H-terminated Si(001)-(2×1) under −3.0% in-plane strain, neutral P atom on Si's site, A = 2.22 nm² per surface cell; r2SCAN+rVV10; mean P-host bond distance (P in the 6th atomic layer) 2.31 Å; mean length of the P atom's bonds to the host (in the ninth atomic layer) 2.31 Å; mean length of the P atom's bonds to the host (in the top atomic layer, without that site's H) 2.30 Å
chlorine-terminated Ge(001)-2×1 surface, neutral P atom on Ge's site, A = 1.28 nm² per surface cell; r2SCAN+rVV10; average P-host bond distance d$_{avg}$ (surface atomic layer) 2.42 Å; average P–host bond length for P in the second atomic layer 2.42 Å; mean length of the P atom's bonds to the host (in the third atomic layer (between the dimer rows)) 2.44 Å; mean length of the P atom's bonds to the host (in the third atomic layer (under a dimer row)) 2.40 Å; mean length of the P atom's bonds to the host (in the fourth atomic layer (between the dimer rows)) 2.44 Å; mean length of the P atom's bonds to the host (in the fourth atomic layer (under a dimer row)) 2.40 Å